Computed values

crystal & symmetry & theory & remark & result \\
\hline
hexagonal Ce3Al & P6_3/mmc, hexagonal & r2SCAN & - & L* 83; CIELAB a* 0.00; CIELAB b* 2; chroma C* 2 \\
tetragonal URh6In & P4/mmm, tetragonal & r2SCAN & - & optical reflectivity R at 450 nm 63 %; optical reflectivity R at 550 nm 63 %; optical reflectivity R at 633 nm 62 %; optical reflectivity R at 650 nm 62 % \\
orthorhombic Ba3Zn3Ge2 & Cmcm, orthorhombic & r2SCAN & - & wavelength at the reflectance minimum 390 nm; R at the reflectance dip 38 % \\
tetragonal TbCo2Ge2 & I4/mmm, tetragonal & r2SCAN & 4f moments left out & logarithmic volume derivative of the magnetic moment 3.49; bulk modulus 123 GPa \\
tetragonal Rb2KCaF5 & P4/mmm, tetragonal & r2SCAN shifted to the HSE06 gap & - & photon energy hν at the 1 per micron onset of direct absorption 7.46 eV; calculated excess of the optical onset over the energy gap 0.06 eV; photon energy hν at the 10 per micron onset of direct absorption 9.34 eV; absorption coefficient at 589 nm from direct transitions 0.00 per μm; ideal solar cell efficiency for a 0.5 μm thick absorber with direct absorption only 0.0 % \\
orthorhombic SrScBi3 & Pbcm, orthorhombic & r2SCAN+rVV10 & - & Sr 4d partial density of states at the Fermi level per eV per Sr atom 0.30; Sc 3d partial density of states at the Fermi level per eV per Sc atom 0.56; Bi 6s partial density of states at the Fermi level per eV per Bi atom 0.022; Bi 6p partial density of states at the Fermi level per eV per Bi atom 0.38 \\
tetragonal CuAu4Si & P4/mmm, tetragonal & r2SCAN & - & unscreened free-electron (Drude) plasma energy 7.51 eV; unscreened plasma energy (minimum over polarisation directions) 6.98 eV; negative of the ratio of the real to the imaginary part of the permittivity at 633 nm 1.9; solar absorptance of an opaque sample 20 %; luminous transmittance T_lum for a 10 nm thin film 36 %; hyperbolic window width 0.00 eV \\
orthorhombic Ba3Zn2(BO3)3F & Pnma, orthorhombic & r2SCAN & - & Zn-site V_zz -3.93 ×10²¹ V/m²; electric field gradient asymmetry η at the zinc nucleus 0.61; Zn quadrupolar coupling constant C_Q (absolute value) 11.6 MHz; highest Zn NQR frequency 3.27 MHz; F-site V_zz 1.39 ×10²¹ V/m²; electric field gradient asymmetry η at the fluorine nucleus 0.11 \\
NaMn3V4O12 & C2/m & r2SCAN & - & Curie temperature (Tc) 489 K; mean-field critical temperature 692 K; paramagnetic Curie–Weiss temperature 183 K; magnon band width 553 meV \\
tetragonal LiTlZn2O4 & I-42m, tetragonal & r2SCAN & - & m_h* (ab plane) 1.6 m_0; hole effective mass along c 1.9 m_0 \\
monoclinic VF3 & C2/c, monoclinic & r2SCAN+U & - & opposite-spin valence band edge below the VBM 3.79 eV; onset of opposite-spin states above the bottom of the conduction band 1.21 eV \\
tetragonal Cs4AuICl2 & I4/mmm, tetragonal & r2SCAN+rVV10 & - & density of states effective mass for electrons 6.2 m_0; conduction-band effective DOS at 300 K 3.9e+20 cm⁻³; energy separation between the two lowest conduction bands 0.00 eV; effective mass of a hole (m*_h) 1.1 m_0; hole DOS effective mass 1.7 m_0; effective valence band density of states (300 K) 5.3e+19 cm⁻³ \\
rhombohedral Na3SnCl6 & R3, rhombohedral & r2SCAN+rVV10 & - & m_h* (ab plane) 23 m_0 \\
monoclinic Rb2Ce2US6 & C2/m, monoclinic & r2SCAN+rVV10 shifted to the HSE06 gap & - & RI (long-wavelength limit) 1.98; electronic dielectric constant 3.94; index of refraction at 589 nm 2.04; birefringence Δn at long wavelengths 0.150; refractive-index anisotropy at 589 nm 0.176; photon energy hν at the 1 per micron onset of direct absorption 2.75 eV \\
rhombohedral CaCrTi(PO4)3 & R3c, rhombohedral & r2SCAN+U shifted to the HSE06 gap & - & RI at 589 nm (polarization ⊥ c) 1.78; c-axis refractive index at 589 nm 1.82 \\
rhombohedral Ce6AmO12 & R-3, rhombohedral & HSE06 & - & maximum absolute local magnetic moment on Am (atomic-sphere integration) 5.24 μ_B; maximum absolute local magnetic moment on Ce (atomic-sphere integration) 0.52 μ_B \\
orthorhombic TiV2Mn & Immm, orthorhombic & r2SCAN & - & ΔH_f -0.06 eV per atom \\
orthorhombic LiAgSnCl4 & Imma, orthorhombic & r2SCAN+rVV10 & - & n(Ag 4d) per atom summed over filled states 9.9; mean energy of the filled silver 4d states measured from the valence band edge -1.76 eV; n(Sn 5s) per atom summed over filled states 2.0; mean energy of the filled tin 5s states measured from the valence band edge -4.56 eV; n(Sn 5p) per atom summed over filled states 1.3; n(Cl 3p) per atom summed over filled states 5.6 \\
hexagonal Hf6InSb2 & P-62m, hexagonal & r2SCAN & - & interband contribution to ε_2 at 0.5 eV 43; interband contribution to ε_2 at 0.75 eV 32; interband contribution to ε_2 at 1 eV 28; interband contribution to ε_2 at 1.25 eV 28; interband contribution to ε_2 at 1.5 eV 31; interband contribution to ε_2 at 2 eV 23 \\
stannite Cu2ZnSiTe4 & I-42m, tetragonal & r2SCAN + spin-orbit coupling & - & Δ_SO 0.54 eV; VB spin splitting 0.00 meV; α (VB spin splitting) 0.14 eV Å; spin splitting of the conduction band 21 meV; coefficient α of the linear-in-k spin splitting in the conduction band 0.54 eV Å \\
hexagonal SrCo3B2 & P6/mmm, hexagonal & r2SCAN & - & Sr 4d partial density of states at the Fermi level per eV per Sr atom 0.19; Co 3d partial density of states at the Fermi level per eV per Co atom 0.43; B 2p partial density of states at the Fermi level per eV per B atom 0.15 \\
hexagonal La3Pd5 & P-62m, hexagonal & r2SCAN & - & ΔH_f -0.87 eV per atom \\
SrPbMn2Cl8 & I-4m2 & r2SCAN+U+rVV10 shifted to the HSE06 gap & - & photon energy hν at the 1 per micron onset of direct absorption 4.78 eV; calculated excess of the optical onset over the energy gap 0.04 eV; photon energy hν at the 10 per micron onset of direct absorption 5.07 eV; absorption coefficient at 589 nm from direct transitions 0.00 per μm; ideal solar cell efficiency for a 0.5 μm thick absorber with direct absorption only 0.0 % \\
tetragonal La2Pd2Ga & P4/mbm, tetragonal & r2SCAN & - & ΔH_f -0.83 eV per atom \\